Calculated properties

We ran rev-vdW-DF2 on the reaction MoO2(acac)2* → MoO2(CH3C(O)CC(CH3)O)(acac)* + H* on Mo(110) precovered with 11.4 Si per nm² (1.75 nm² cell, acac: acetylacetonate) (remark: this method missed its lab check on clean surfaces' barriers; the barrier may be too high, as the path starts above the reactants' lowest state; it binds differently on the clean surface) and found that its TS energy shift, covered minus clean surface, gas-referenced is 3.94 eV.
When a surface In atom (bonded to 5 O, and to Cl of the adsorbate; 1.2 Å below the adsorbate-free surface's top heavy atom) beside the adsorbed product of the step MoO2Cl2 → MoO2Cl* + Cl* on adsorbate-free In2O3(111) in the bixbyite structure (adsorbed at a surface density of 0.56 × 10¹⁴ per cm²) is calculated with r2SCAN on r2SCAN+rVV10 geometries (remark: the product may have lower forms), the ground-state Bader charge of In is 1.88 e and the net Bader charge of the core-ionized indium atom, core-hole charge included is 2.30 e.
We ran rev-vdW-DF2 on the in-layer S interstitial defect in free-standing ML 2H-MoS2 and found that its favoured charge state q for EF in the middle of the gap is 0.00 e.
When wurtzite ZnO with Mg on 75% of the cation sites (stress-free, one quasi-random Mg36Zn12O48 cell, uniform polarization reversal through the layered hexagonal structure) is calculated with HSE06 on r2SCAN+rVV10 geometries, the computed E_gap (at the transition state) is 4.27 eV.
We ran r2SCAN meta-GGA on monoclinic (P21/c) ZrO2 with Ga on 6.25% of the cation sites and compensating vacancies on 1.56% of the O sites (stress-free, one quasi-random Zr30Ga2O63 cell) (remark: not checked against measurements) and found that its relative energy with respect to the ferroelectric Pca2_1 phase is -44.0 meV per formula unit.
When the electron-attachment-induced cleavage of vapor-phase MoSCl4 into neutral MoSCl3 and the atomic chlorine anion is calculated with CCSD(T)//ωB97X-D3(BJ) (remark: not checked against measurements; some of this molecule's thresholds have a large triples correction), the 0 K thermochemical threshold energy is -1.36 eV.
We ran LDA + Kubo-Greenwood on PBEsol geometries on antisite mixing between the sublattices of Pt2Si (I4/mmm) (S_LRO = 0.75, versus 1 for the ordered crystal and 0 for random site occupancy, static ions, orientational average) (remark: not checked against measurements; spin-orbit coupling, which is left out, would probably raise it; even the perfect host changes shape in PBEsol, so it may not keep this structure; the lattice partly rebuilt itself on relaxing; a cell changed shape, which a film might not allow) and found that its residual resistivity ρ0 is 111 μΩ-cm.
When the gas-phase reaction Al(C2H5)2F → Al(C2H5)F + C2H5 is calculated with a collision-limit estimate on ωB97M-V//PBE0-D3(BJ) with Lindemann falloff (remark: not checked against measurements), the log10 of the upper limit to the rate constant in s⁻¹ at 300 °C in 100 Pa of N2 is -10.3.
We ran optB86b-vdW on bilayer SnS2 stacked AbC AcB with one layer rotated in plane by 180° (out-of-plane pressure of 8 GPa, stacking labeled bottom to top, anions in uppercase) (remark: not checked against measurements) and found that its computed E_gap is 1.06 eV.
When CH4 on the bare p(2×2)-reconstructed Si(100) surface with buckled dimers (adsorbed as the whole molecule, 0.85 per square nanometre) is calculated with r2SCAN+rVV10, the minimum nonbonded C(ads)···Si(surf) distance is 3.27 angstrom and the largest C-H bond length change, adsorbed minus free molecule is 0.003 angstrom.
When the Zr-O bond-breaking step in wet etching of ZrO2 (modeled by the Zr(OH)2F-OZr(OH)3 cluster) by liquid water (hydrolysis in pure water, 3 additional explicit water molecules) is calculated with LC-ωPBE-D3(BJ)/SMD//B3LYP-D4 (remark: this method missed its lab check; includes the metal's uptake of water; the metal may hold too few waters; forms with a further bridge, which can be much lower, were left out), the Gibbs free energy of the reactant complex relative to the separated reactants at 25 °C is -89.3 kJ/mol, the transition-state Gibbs energy with respect to the separated reactants (Zr–O scission, 25 °C) is -34.7 kJ/mol and the free energy of the product complex with respect to the isolated reactants at 25 °C is -56.3 kJ/mol.
When gaseous YCl2(SMe) (name: dichloro(methanethiolato)yttrium) is calculated with binary-encounter-Bethe (BEB) theory on Hartree-Fock orbitals with an ωB97M-V threshold (remark: not checked against measurements; Hartree-Fock's electronic state may differ from DFT's), the total electron ionization cross section at 70 eV is 16.7 Å², the total electron ionization cross section at 100 eV is 15.9 Å², the total electron ionization cross section at 200 eV is 12.3 Å², the total electron ionization cross section at 500 eV is 7.01 Å² and the total electron ionization cross section at 1000 eV is 4.21 Å².
We ran DFT-LDA on bilayer SnSe2 in antiparallel alignment as it slides from the AbC AcB to the AbC BaC configuration (out-of-plane pressure of 8 GPa, stacking labeled bottom to top, anions in uppercase) (remark: not checked against measurements) and found that its in-plane lattice constant held at the single-layer value is 3.771 angstrom, its change in the electrostatic potential offset (upper vacuum plateau minus lower) is -162.6 mV, its out-of-plane 2D switchable polarisation (magnitude of ΔPz/2) is 0.720 pC/m, its energy barrier to lateral sliding of the layers is 97.98 meV per unit cell, its interlayer sliding barrier per unit area is 7.955 meV/Å² and its interlayer shear strength is 1842 MPa.
We ran r2SCAN ΔSCF on HSE06 geometries on an O atom (bonded to 1 H at 0.96 Å and 1 Si at 1.60 Å with an angle of 120°; 3.3 Å into the amorphous SiO2 from the interface at the Si face (0001) of 4H-SiC) in a stack of SiO2 on the {0001} faces of 4H-SiC (remark: atoms' shifts narrowly missed their lab check; one small model of the interface) and found that its core-level shift (CLS) of O 1s from its mean binding energy at interior sites of the amorphous SiO2 is -0.43 eV.
We ran HISS on nitrogen substituting for oxygen in amorphous indium gallium zinc oxide (In:Ga:Zn = 1:1:2) (fourfold O site in the pristine host with Zn at 1.97 Å and In at 2.12, 2.17 and 2.30 Å, EF = EC, ½N2 and ½O2 as references) (remark: a learned potential made the glass; not checked against measurements, and a related check on crystals missed; a single hole may be bound too weakly; one site in one model) and found that its E^f (q = 0) is 4.93 eV.
When the Ag interstitial in 4H-SiC (net spin moment: 0 μB for charge +1, 1 μB for charge 0) is calculated with HISS (remark: one charge is never the lowest (negative U); such values missed their lab check), the ΔE_rel at q = +1, initial geometry q = 0 is 1.05 eV.
We ran HSE06 hybrid DFT on an H at an O vacancy site in amorphous Ga Zn oxide with Ga and Zn in the atomic ratio 1:5 (mean over 6 sites with 4 Zn around the site, Fermi level at the conduction band minimum, against ½O2 and ½H2) (remark: a learned potential made the glass; not checked against measurements) and found that its E^f (q = +1) is 3.13 eV.
When CHCHCH adsorbed at the Ni-terminated (100) face of δ-Ni2Si, with axes b < a < c is calculated with rev-vdW-DF2 (remark: this method missed its lab check), the formation energy referenced to gas-phase CH4 and H2 is 3.17 eV.
When the gas-phase reaction Nb(NEtMe)5 + NH3 → Nb(NH2)(NEtMe)4 + HNEtMe is calculated with ωB97M-V//PBE0-D3(BJ) (remark: not checked against measurements), the ΔrH(298 K) is -0.3 kJ/mol, the ΔG_rxn at 298 K and 1 bar is -17 kJ/mol, the ΔG_rxn at 500 K and 1 bar is -28 kJ/mol and the ΔG_rxn at 700 K and 1 bar is -39 kJ/mol.
When an As atom occupying an O lattice site in rock-salt MgO is calculated with r2SCAN with HSE06 band edges (remark: the host's gap may be too narrow; this method missed its lab check), the (+/0) level relative to the valence band maximum is 2.58 eV, the donor ionization energy (+/0) is 3.96 eV, the acceptor ionization energy (0/-) is 3.52 eV and the (0/-) level's depth below the conduction band minimum is 3.02 eV.
When a C–N defect pair (C_O–N_O) in beta-Ga2O3 (C2/m) (charge 0, spin 1/2, on the O site with 3 Ga at a mean 1.87 Å and the O site with 3 Ga at a mean 1.87 Å, about Cs symmetry, nucleus: N with 1 C at 1.43 Å and 3 Ga at 1.97 to 2.06 Å, part of the defect, 1.43 Å from the atom with the most spin) is calculated with r2SCAN on HSE06 geometries (remark: this charge is never the stable one; in a test radical the isotropic part was over 25% off the all-electron value), the a_iso(¹⁴N) is 9.31 MHz and the nitrogen-14 anisotropic hyperfine parameter (A∥ − a)/2 is 7.40 MHz.
We ran rev-vdW-DF2 on a single Ag adatom on TiN(111), with a full layer of O in the places of the next N (remark: the same calculation in r2SCAN+rVV10 missed its lab check on metal adatoms; an idealized termination) and found that its adsorption energy relative to the free atom (negative = bound) is -1.050 eV.
We ran r2SCAN-D4//rev-vdW-DF2 on gaseous Ga2Cl4H2 in the saturated vapor over solid Ga2Cl4H2 (molecular solid, space group: C2/c, formula units per primitive cell: 2) (remark: the same calculation in rev-vdW-DF2 missed its lab check on differences between like compounds; melting and decomposition are ignored; a very soft mode may overstate the entropy and pressure) and found that its mol. frac. at temp. where VP is 1 Torr is 1.
We ran r2SCAN+rVV10 on a shorted capacitor of polar (Pca21) HfO2 (111) between Cu(111) electrodes (6 cation planes thick, fcc Cu strained to fit the film, abrupt single-domain model, polarization counted from cubic fluorite, at the interface that the polarization points away from) (remark: not checked against measurements; the electrode is strained by up to 6.2%; an electrode reconstructed) and found that its O(film)–Cu(electrode) contacts per unit interface area is 11.1 per nm², its minimum d(O–Cu) across the interface (film O, electrode Cu) is 2.01 angstrom, its mean separation of film O and electrode Cu atoms in contact across the interface is 2.07 angstrom, its Hf(film)–Cu(electrode) contacts per unit interface area is 26.7 per nm², its minimum d(Hf–Cu) across the interface (film Hf, electrode Cu) is 2.99 angstrom and its mean separation of film Hf and electrode Cu atoms in contact across the interface is 3.32 angstrom.
We ran LAK on r2SCAN geometries on an O atom (bonded to 4 Zn at 1.91 to 2.14 Å) in amorphous In-Zn oxide (In:Zn = 1:3) (defect-free, quenched sample 4) (remark: such values missed their lab check; a learned potential made the glass) and found that its ¹⁷O NMR quadrupolar coupling parameter C_Q is 3.68 MHz.
We ran r2SCAN meta-GGA on Ru impurity in Ta4N3 (I4/mmm) (ordered alloy, rich limits from the elemental phases or the onset of spontaneous vacancy formation, competing phases neglected) (remark: not checked against measurements; this route is in doubt) and found that its equilibrium Ea for interstitial diffusion from the ground-state site, Ta-rich is 7.04 eV and its equilibrium Ea for interstitial diffusion from the ground-state site, N-rich is 7.33 eV.
When an interstitial Zn atom in phosphosilicate glass with P/Si ratio 1/8 (average of the lowest-energy sites of the cells) is calculated with PBEsol on r2SCAN geometries (remark: not checked against measurements; the glass is a bond-switching model), the (2+/0) level relative to the valence band maximum is 2.15 eV.
When a Sr atom occupying a Hf lattice site in ordered Hf0.5Zr0.5O2 (Pc) (alloy with ordered site occupancies, energetically preferred defect structure taken separately for each charge) is calculated with HSE06 hybrid DFT (remark: not checked against measurements), the ΔEf (q = -2, EF = E_VBM) at a hydrostatic volume change ΔV/V0 = -1.5% is 309 meV, the ΔEf (q = -2, EF = E_VBM) at a hydrostatic volume change ΔV/V0 = +1.5% is -293 meV, the change in defect formation energy at -2% biaxial strain in the (001) plane for charge state -2, with the Fermi level at the VBM is 491 meV, the change in defect formation energy at +2% biaxial strain in the (001) plane for charge state -2, with the Fermi level at the VBM is -471 meV, the ΔE^f (q = -2, EF = Ev, σ ∥ [100], ε = -1%) is 29 meV and the ΔE^f (q = -2, EF = Ev, σ ∥ [100], ε = +1%) is -31 meV.
We ran r2SCAN with HSE06 band edges on an Ir atom occupying a Ti lattice site in anatase TiO2 (I41/amd) (dopant-favourable growth limit, (Δμ_Ir, Δμ_Ti) = (-0.66, -7.8) eV with respect to the elements) (remark: not checked against measurements) and found that its formation energy in the +4 charge state with the Fermi level at the valence band maximum is -3.84 eV, its formation energy in the +3 charge state with the Fermi level at the valence band maximum is -3.26 eV, its formation energy in the +2 charge state with the Fermi level at the valence band maximum is -2.35 eV, its formation energy in the +1 charge state with the Fermi level at the valence band maximum is -0.62 eV, its formation energy in the 0 charge state with the Fermi level at the valence band maximum is 1.52 eV and its formation energy in the -1 charge state with the Fermi level at the valence band maximum is 4.16 eV.
When an ABC thermal ALD process for Rh on Rh(111) (A = Rh(C2H4)2(acac), B = CH3CH2I, C = H2) (doses: 10 Pa for 2 s then 100 Pa for 10 s then 100 Pa for 10 s, with 5 s purges, acac: acetylacetonate) is calculated with a mean-field microkinetic model on RPBE//rev-vdW-DF2 (worse than guessing on published processes) (remark: this model missed its lab check; the model has no sink for the precursor's carbon, so any that stays limits growth; no growth of Rh; that may be false, as this functional puts deposition too far uphill), the net areal density of Rh atoms added per cycle at 100 °C is 0.00 atoms/nm², the net areal density of Rh atoms added per cycle at 200 °C is 0.00 atoms/nm², the net areal density of Rh atoms added per cycle at 300 °C is 0.00 atoms/nm² and the net areal density of Rh atoms added per cycle at 400 °C is 0.00 atoms/nm².
We ran scalar-relativistic r2SCAN on an isolated He⁰–Co⁰ atom pair (lowest state identified, spin-unrestricted SCF) and found that its spin-squared expectation value ⟨S²⟩ at 0.05 Å is 0.75, its spin-squared expectation value ⟨S²⟩ at 0.07 Å is 0.75, its spin-squared expectation value ⟨S²⟩ at 0.1 Å is 0.75, its spin-squared expectation value ⟨S²⟩ at 0.125 Å is 0.75, its spin-squared expectation value ⟨S²⟩ at 0.15 Å is 0.75 and its spin-squared expectation value ⟨S²⟩ at 0.2 Å is 0.75.
When layered hexagonal (held flat) Al0.67Sc0.33N with Hf on 6.25% of the cation sites and compensating vacancies on 2.08% of the cation sites (stress-free, one quasi-random Al28Sc16Hf3N48 cell) is calculated with r2SCAN meta-GGA (remark: not checked against measurements), the a is 3.466 angstrom and the c-axis length is 4.323 angstrom.